Computed values

According to MACE-MPA-0 (machine-learned potential), the point defect V_C× (site 2 of 5) in TaSi₄C₅ [R3m] (40-atom cell, chemical potentials of the pure elements) has a formation energy of 1.20 eV.